First-principles data

In experiments on CoIn2 (Fddd), the density is 8.68 g/cm³ (CuMg2 type). CoIn2 (#70) was studied in r2SCAN+rVV10, where its theoretical density equals 8.78 g/cm3, its energy relative to competing phases equals 47 meV/atom, its crystal binding energy relative to isolated atoms equals 3.40 eV/atom and its electronic density of states at the Fermi level N(EF) equals 0.50 per eV per atom.
Nb36GaSi23 (#25) was studied in r²SCAN, where its theoretical density equals 7.06 g/cm3, its energy relative to competing phases equals 21 meV/atom, its crystal binding energy relative to isolated atoms equals 6.39 eV/atom and its electronic density of states at the Fermi level N(EF) equals 0.63 per eV per atom.